First-principles data

Task: estimate the r2SCAN result for Mg2Gd3Si3O11N [I-4].
Answer: K0 165 GPa

Q: What does r2SCAN give for Zn4PS2Br [Pmn21]?
A: The crystal density is 4.24 g/cm³, the energy relative to competing phases is 15 meV per atom and the atomisation energy per atom is 2.82 eV atom⁻¹.

Q: What does HSE06 give for AgRb2Cs3P2 [P63/mmc]?
A: The theoretical band gap is 0.78 eV.

Task: estimate the r2SCAN result for a (001)-oriented RhPrGe2 surface [Cmcm].
Answer: electron work function 3.99 eV

Q: What does r2SCAN give for Ti15CuC6N10 [Im-3m] (nonmagnetic calculation)?
A: The formation energy per atom is -1.43 eV atom⁻¹.

Task: estimate the r2SCAN+rVV10 result for BeMgF4 [Cmcm].
Answer: net spin moment 0.00 μB/atom

Q: What does HSE06 give for Ga3ScO6 [R3]?
A: The theoretical band gap is 5.18 eV.

Task: estimate the r2SCAN+U result for Fe12SiO32P7 [P1] (remark: the magnetic order is undecided).
Answer: net spin moment 0.02 μB/atom

Task: estimate the r2SCAN result for AlGaIn2As4 [P2221].
Answer: net spin moment 0.00 μB/atom

Q: What does r2SCAN give for Zr2Ba3Se2S5 [P42/mnm]?
A: The atomic volume is 27.7 A^3/atom.

Task: estimate the r2SCAN result for Zr3GeO [Cmcm].
Answer: net spin moment 0.00 μB/atom

Task: estimate the r2SCAN+rVV10 result for Ra2P2S6 [P-3m1].
Answer: theoretical band gap 2.25 eV

Task: estimate the r2SCAN result for AlNiLiBr6 [C2] (remark: the magnetic order is undecided).
Answer: largest local moment 1.55 μ_B, spontaneous magnetization 0.10 T and energy of the lowest non-ferromagnetic order relative to the ferromagnetic state -1 meV per magnetic atom

Task: estimate the r2SCAN+U result for TiCoSbO6 [Cmm2].
Answer: atomic volume 10.3 A^3/atom

Task: estimate the r2SCAN result for the (10-10) surface of Ti2Co3Ni3 [P-6m2].
Answer: surface energy per unit area 2.47 J m⁻²

Q: What does r2SCAN give for CuPtS2 [P2/m]?
A: The crystal density is 7.58 g/cm³, the atomisation energy per atom is 4.23 eV atom⁻¹ and the Fermi-level density of states is 0.291 per eV per atom.